crystal  space group  case  functional  remark  result
amorphous InGaZnO4 (cooled at 3 K/ps)  -  12 non-hydroxyl O atoms (those within 4 Å of the defect) at interstitial H (charge -1; as a hydroxyl; nearest metals Zn at 2.3 Å, Ga at 2.3 Å, In at 2.5 Å, Ga at 2.8 Å and In at 2.8 Å)  DFT-r2SCAN  not checked against measurements; a learned potential made the glass; it may ionize in a larger cell; metals trap two of the electrons, and in HSE06 such forms are almost never as stable as charge +1; without the cell's charged background, about 0.2 eV higher per unit of positive charge  initial-state contribution to the mean oxygen 1s binding-energy shift from the same atoms in the absence of the defect -0.04 eV
Cu–As pair (neutral atoms, isolated)  -  most stable electronic state found, E = 0 for the dissociated atoms  scalar-relativistic Hartree-Fock  not checked against measurements  interaction potential at an internuclear distance of 0.25 Å 9800.5 eV; interaction potential at an internuclear distance of 0.3 Å 6451.9 eV; interaction potential at an internuclear distance of 0.35 Å 4292.1 eV; interaction potential at an internuclear distance of 0.4 Å 2912.3 eV; interaction potential at an internuclear distance of 0.45 Å 2056.4 eV; interaction potential at an internuclear distance of 0.5 Å 1505.2 eV
slab model of the monoclinic Hf₀.₅Zr₀.₅O₂ (1̄01) surface (P21/c, free-standing, 8 cation layers)  -  clean slab, biaxial strain ε = -1.5%, Hf planes alternating with Zr planes  r²SCAN+rVV10  not checked against measurements  mean surface M–(μ_2-O) bond distance 2.02 angstrom; average net atomic charge (Bader) of surface oxygen with 2 cation neighbors -1.25 e; mean surface M–(μ_3-O) bond distance 2.10 angstrom; average net atomic charge (Bader) of surface oxygen with 3 cation neighbors -1.31 e
one Cu atom on free-standing monolayer 1H-WSe2 with two neighbouring Se vacancies in the upper face  -  where it lands from below  r²SCAN+rVV10  -  net Bader charge of Cu 0.44 e; Hirshfeld moment on Cu 0.02 Bohr magnetons; total magnetic moment 1 Bohr magnetons; shortest copper–selenium distance 2.31 angstrom; shortest copper–tungsten distance 2.74 angstrom
gas-phase dissociation CF3C≡CF → CF3CC + F  -  parent molecule: tetrafluoropropyne  CCSD(T)//ωB97X-D3(BJ)  not checked against measurements  bond dissociation energy at 0 K 5.59 eV
CH₃N(C)CH₂CH₂NC on the mixed aluminum/cobalt-terminated CoAl (110) surface  -  -  rev-vdW-DF2  -  q_ads (Bader) -0.87 e; adsorption-induced work function change at a coverage of one adsorbate per 0.91 nm² -1.51 eV; highest adsorbate normal-mode frequency (harmonic approximation) 3034 cm-1
wurtzite AlN  P6₃mc, hexagonal  Al-site P, charge 0, atom: P with 3 N at 1.78 Å, part of the defect  HSE06 ΔSCF on r²SCAN geometries  such values missed their lab check, which had only other elements  P 2p XPS chemical shift vs. P on the Al site (q = +2) -3.30 eV
stack of orthorhombic Hf0.5Zr0.5O2(100) on amorphous Al2O3  -  interface no. 2  TASK  one small model of the interface; the same calculation in HSE06 missed its lab check  valence band offset (VBM of orthorhombic Hf0.5Zr0.5O2 less that of amorphous Al2O3) -0.56 eV; conduction band offset (CBM of amorphous Al2O3 less that of orthorhombic Hf0.5Zr0.5O2) 1.48 eV
HfSiO4  I41/amd  vacancy of Hf, charge +1, spin 1/2, about C1 symmetry, nucleus: Si with 4 O at 1.60 to 1.70 Å, 1.7 Å from the atom with the most spin  PBEsol on HSE06 geometries  the state is in doubt; the isotropic part lacks core polarization  isotropic part of the ²⁹Si hyperfine tensor 27.1 MHz; silicon-29 dipolar hyperfine coupling constant (A∥ − A_iso)/2 -0.64 MHz
amorphous HfO₂ with 6.7 OH/nm²  -  inhibitor layer of 3-hexyne (bound by hexyne + H* → C6H11*), cell footprint 1.19 nm²  optB88-vdW//r²SCAN+rVV10  r2SCAN+rVV10 missed its lab check on layers' densities and losses; one patch of a glass that a learned potential made; this layer may not form  θ_sat, until sites run out or further molecules gain over 0.5 eV less than the first 2.5 molecules per nm²
zinc blende AlN with Ca on 33.3% of the cation sites and Ta on 16.7% of the cation sites  -  stress-free, one quasi-random Al24Ca16Ta8N48 cell  r²SCAN+rVV10  -  unit-cell volume per cation site 26.32 Å³
AlBr₂⁺ + Br + 2e⁻ channel in electron ionization of gaseous AlBr₃  -  -  CCSD(T)//ωB97X-D3(BJ)  not checked against measurements  thermochemical threshold Eth(0 K) 11.74 eV
a-GaZnO (Ga:Zn = 1:5)  -  Zn atom (bonded to 4 O; to 5 O without the defect; 2.71 Å from the defect) at an O vacancy holding one H (charge +1; as H on metal; the missing O was bonded to 4 Zn; nearest metals Zn at 1.7 Å, Zn at 2.1 Å, Zn at 2.7 Å, Zn at 2.7 Å and Ga at 3.2 Å)  LAK on r²SCAN geometries  such values missed their lab check; a learned potential made the glass  nuclear quadrupole coupling constant C_Q of ⁶⁷Zn 20.8 MHz
5-layer stack of BN in Ab Bc Ca Ab Ba stacking  -  stacking notation starts at the bottom, capitals mark anions  r²SCAN+rVV10  -  fixed lattice constant (a = a_monolayer) 2.498 angstrom
gaseous SiH2I2  -  name: diiodosilane  ωB97M-V without VV10//ωB97X-D3(BJ)  not checked against measurements  mean electronic polarisability at zero frequency 14.4 Å³
V_O + H near the interface of a-Al₂O₃ on a-InGa₃Zn₂O₈  -  2.6 Å into the a-InGa₃Zn₂O₈ from interface 1  TASK  one site in one model; the glass itself may hold the carrier; the passivant doesn't stay bonded at the defect; includes a wider rearrangement of the stack; the same calculation in HSE06 missed its lab check  (+3/+1) charge transition level above the a-InGa₃Zn₂O₈ VBM 1.96 eV
dissociative electron capture by Ir(NH₂) to form Ir + NH₂⁻ in the gas phase  -  -  r²SCAN-D4//ωB97X-D3(BJ)  not checked against measurements  thermochemical threshold Eth(0 K) 2.67 eV
CCHCHCHC* → CCHCCHC* + H* on Co(0001)  -  -  rev-vdW-DF2  this method missed its lab check  Ea from the adsorbed reactant 0.98 eV
gaseous Fe(CO)4(SMe2)  -  -  ωB97M-V//PBE0-D3(BJ)  -  ground-state spin multiplicity 1
amorphous Si₃N₄ surface terminated with 4.3 NH₂ and 4.3 NH per nm²  -  etch step (*N)2(*NH)Si(NH2) + H2O(g) → (*N)2(*NH)Si(OH) + NH3(g) (H2O replacing NH2), at the silicon atom originally bound to nitrogen at 1.71, 1.71, 1.81 and 1.85 Å, with the 1.71 Å bond being cleaved, 1.16 nm² slab model  r²SCAN+rVV10  one patch of a glass that a learned potential made; one site of one small amorphous model; the surface is metastable, as it has a lower form  slab valence band maximum (VBM) including surface states, relative to vacuum, before reaction -4.52 eV; slab conduction band minimum (CBM) including surface states, relative to vacuum, before reaction -0.78 eV
dissociative electron attachment to gas-phase CrF₃ yielding CrF₂⁻ + F  -  -  ωB97M-V//ωB97X-D3(BJ)  not checked against measurements  thermochemical threshold Eth(0 K) 3.04 eV
one Ne atom on free-standing graphene with a six-atom hole (one ring)  -  saddle-point configuration for penetration  r²SCAN+rVV10  -  deformation energy E_def of the sheet 0.00 eV; total spin magnetic moment 0.00 Bohr magnetons; size of the largest atomic moment that opposes the main one (in its PAW sphere) 0.59 μB; size of the largest atomic moment (in its PAW sphere) 0.59 μB
fluorine-passivated β-Ga₂O₃(010) with 11.6 fluorine atoms per nm²  -  reaction Ga* + 3 F* + 2 HCOOH(g) → Ga vacancy + GaF(HCOO)2(g) + 2 HF(g) at a top Ga atom (originally bonded to 3 F and 2 O), simulation cell with a 1.37 nm² cross-section parallel to the surface  r²SCAN+rVV10  this method missed its lab check on which materials etch; the surface is metastable, as it has a lower form  net reaction energy per atom removed 4.36 eV
decomposition of surface-bound CH₂OH to CH₂* and OH* on Ru/Si-terminated CsCl-type RuSi (110)  -  -  r²SCAN+rVV10//rev-vdW-DF2  not checked against measurements  ΔE of reaction with adsorbates at infinite separation -0.52 eV
reaction TaO(OH)₂(g) → Ta(OH)₂(g) + O(g)  -  -  r²SCAN-D4//ωB97X-D3(BJ)  not checked against measurements; a ground state's spin is unsure  bond dissociation energy at 0 K 8.06 eV
a-InGaZnO (In:Ga:Zn = 1:3:2)  -  H atom (neighbours Zn at 1.80 Å (which has 3 O); nearest O at 2.08 and 2.75 Å) with the most spin in its sphere at an O vacancy holding two H (charge +1; as two H on metals; the missing O was bonded to 1 In, 1 Ga and 2 Zn; nearest metals Ga at 1.7 Å, Zn at 1.9 Å, Zn at 2.3 Å, In at 2.8 Å and Zn at 3.5 Å)  LAK on r²SCAN geometries  a learned potential made the glass; this form is never the stable one in HSE06  s contribution to the local spin moment in the PAW sphere 0.284 electrons
amorphous SiO₂ with an OH coverage of 4.1 nm⁻²  -  etch step (*O)2SiF2 + HF(g) + H2O(g) → (*O)SiF3 + *OH + H2O(g) (HF breaking the Si-O back bond, with H2O as the proton's relay), site with one Si atom initially bonded to two F (1.58, 1.58 Å) and two O (1.59, 1.61 Å), 1.45 nm² surface cell  rev-vdW-DF2//r²SCAN+rVV10  r2SCAN+rVV10 missed its lab check on barriers; one patch of a glass that a learned potential made; one site of one small amorphous model; the reference surface relaxed to a lower form; the surface is metastable, as it has a lower form  intrinsic barrier from the adsorbed state 0.74 eV; ETS relative to the separated reactants -0.48 eV; reverse activation energy from an intermediate 0.70 eV
rutile TiO2 with 4 Ga for Ti and 2 O vacancies in 8 formula units  -  lowest arrangement found, stress-free, space group P1, the ideal rutile cell's axes a ≤ b, single domain at 0 K and fixed strain  r²SCAN+rVV10 with PBEsol's Born charges and ε∞  this method missed its lab check; the rutile cell is probably only metastable; undoped rutile TiO2 comes out much too soft  avg. static dielectric constant κ 27.6; εs along a 30.0; static εr along b 30.2; c-axis static κ 22.5
hafnium silicide (Hf₂Si)  I4/mcm, tetragonal  substitutional N (N_Si) in the off-centre configuration  DFT-r2SCAN  not checked against measurements  defect formation energy relative to the lowest-energy N site at the Hf-rich limit where a native defect becomes spontaneous 0.00 eV; defect formation energy relative to the lowest-energy N site at the Si-rich limit where a native defect becomes spontaneous 4.07 eV; formation energy relative to the most stable N site, at the midpoint of the chemical potential range 1.85 eV
diamond cubic Si  -  Fe at a substitutional site, charge 0, spin 2, about Cs symmetry, nucleus: Si with 4 Si at 2.35 to 2.36 Å, 5.94 Å from the atom with the most spin, mean of 2 alike  DD-PBE0 on HSE06 geometries  -  ∫(ρ↑ − ρ↓) dV over the atom's Voronoi cell 0.020 electrons
gaseous butylphosphonic acid (BuPO3H2)  -  C atom (bonded to 3 H and C), isolated molecule  RPBE ΔSCF on r²SCAN+rVV10 geometries  -  C 1s photoelectron peak position on a vacuum-referenced binding-energy scale calibrated with one experimental line 290.58 eV; ΔEB(C 1s) relative to C bound to 4 H in CH₄(g) -0.26 eV
P–W pair (neutral atoms, isolated)  -  energetically most favorable electronic state identified  scalar-relativistic r²SCAN  -  HOMO eigenvalue at an interatomic distance of 1.2 Å -3.69 eV; HOMO eigenvalue at an interatomic distance of 1.3 Å -4.64 eV; HOMO eigenvalue at an interatomic distance of 1.4 Å -4.18 eV; HOMO eigenvalue at an interatomic distance of 1.5 Å -4.77 eV; HOMO eigenvalue at an interatomic distance of 1.6 Å -4.70 eV; HOMO eigenvalue at an interatomic distance of 1.8 Å -4.81 eV